1. molecular N2 at an interstitial site in a-In-Ga-O (In:Ga atomic ratio 1:5), site: beside a void, form at q = 0: N2 molecule, metal bonds: none on either N, EC − EF = 0 eV, reference: N2(g): HISS (remark: a learned potential made the glass; not checked against measurements; without dispersion; one site in one model) ΔEf (charge 0) 1.31 eV
2. CHCCHC on the Ni/Si-terminated NiSi(010) surface (b < a < c setting): rev-vdW-DF2 (remark: this method missed its lab check; the surface itself rearranges) ΔEf [CH4(g)/H2(g) reference] 5.30 eV
3. Ru(CCH2CH2CHCHCH2CH2CH)(CO)3 (with cyclic CCH2CH2CHCHCH2CH2CH) adsorbed on the Ru(0001) slab: RPBE//rev-vdW-DF2 (remark: the same calculation in rev-vdW-DF2 missed its lab check; a ligand is bound by another atom than usual) E_form using solid Ru and CH4, H2O and H2 gases as references 14.71 eV
4. atomic C adsorbed on Rh(111) precovered with 9.9 CO per nm², 1.01 nm² cell: rev-vdW-DF2 (remark: this method missed its lab check on clean surfaces) ΔEf [CH4(g)/H2(g) reference] 2.15 eV, shift in adsorption energy vs. the clean surface (positive if weaker) 0.76 eV
5. NH/Ir(211) with 9.1 NH nm⁻² preadsorbed, surface cell area 1.09 nm²: RPBE//rev-vdW-DF2 (remark: the same calculation in rev-vdW-DF2 missed its lab check on clean surfaces) ΔEf [NH3(g)/H2(g) reference] 1.28 eV, shift in adsorption energy vs. the clean surface (positive if weaker) 1.33 eV
6. Si-terminated MoSi2(10-11) slab (hexagonal bulk structure) with SiH3SiH adsorbed: rev-vdW-DF2 (remark: this method missed its lab check; the surface itself rearranges; some starts fell apart, so it may be short-lived) ΔEf [SiH4(g)/H2(g) reference] -1.24 eV
7. CHCHC on Al-terminated Al3Ti(110): rev-vdW-DF2 (remark: this method missed its lab check) ΔEf [CH4(g)/H2(g) reference] 3.66 eV
8. Ta(NH2)Cp(CO) adsorbed on N-terminated ε-TaN(10-11): r2SCAN+rVV10//rev-vdW-DF2 (remark: the same calculation in rev-vdW-DF2 missed its lab check) formation energy referenced to solid Ta and gas-phase CH4, H2O, NH3 and H2 2.87 eV
9. Al(CH3) adsorbed on Cu(111): r2SCAN+rVV10//rev-vdW-DF2 (remark: the same calculation in rev-vdW-DF2 missed its lab check) formation energy relative to Al(s), CH4(g) and H2(g) -0.14 eV
10. CC(O)CHCO adsorbed on the Mo (111) facet: optB88-vdW//rev-vdW-DF2 (remark: the same calculation in rev-vdW-DF2 missed its lab check) ΔE_form with CH4, H2O and H2 gases as the energy reference 3.07 eV
11. an O vacancy holding one H in amorphous In-Ga-Zn oxide (In:Ga:Zn = 3:1:1), mean over 3 sites with 2 In + 1 Ga + 1 Zn around the site, Fermi level at the conduction band minimum, against ½O2 and ½H2: HSE (remark: a learned potential made the glass; not checked against measurements) ΔEf (charge +1) 2.51 eV
12. an interstitial N2 molecule in amorphous In-Ga-Zn oxide (In:Ga:Zn = 1:1:4), at a site beside a void where it rests at charge 0 as an N2 molecule, with N bonded to no metal, and N bonded to no metal, Fermi level at the conduction band minimum, against N2 gas: HISS (remark: a learned potential made the glass; not checked against measurements; without dispersion; one site in one model) ΔEf (charge 0) 0.58 eV
13. H_i near the SiO2/Si(001) interface in model 2, 0.1 Å into the Si from interface 2, bonded to 2 Si at charge +1, bonded to 1 Si at charge -1, Fermi level at the VBM of Si, against H2 molecules: r²SCAN (remark: one site in one model; includes a wider rearrangement of the stack; not checked against measurements) ΔEf, charge state +1 0.18 eV
14. an interstitial O2 molecule in amorphous InGaZnO4 of low density (4.75 g/cm³), at a site beside a void where it rests at charge 0 as a triplet O2 molecule, with O bonded to no metal, and O bonded to no metal, Fermi level at the conduction band minimum, against O2 gas: HISS (remark: a learned potential made the glass; not checked against measurements, and a related check on crystals missed; without dispersion; one site in one model) ΔEf (charge 0) -0.02 eV, ΔEf (charge -1) -1.07 eV
15. interstitial oxygen near the interface between Si4O5N2 and Si(001), 5.0 Å into the amorphous Si4O5N2 from interface 2, bonded to 1 N + 1 Si at charge 0, bonded to 2 Si at charge -2, Fermi level at the VBM of Si, against O2 molecules: HISS (remark: one site in one model; its depth differs with its charge; not checked against measurements) ΔEf, charge state -2 1.52 eV
16. CH3NH/C49-TiSi2(021) (Si-terminated, a < c < b): RPBE//rev-vdW-DF2 (remark: the same calculation in rev-vdW-DF2 missed its lab check) ΔE_form with CH4, NH3 and H2 gases as the energy reference 0.33 eV